DFT results

cubic perovskite barium ruthenate in Pm-3m was studied in PBE (remark: doubtful), where its mean density of states in a window of roughly ±0.2 eV centred on EF equals 0.542 states/eV per atom and its maximum local spin moment equals 1.078 μ_B.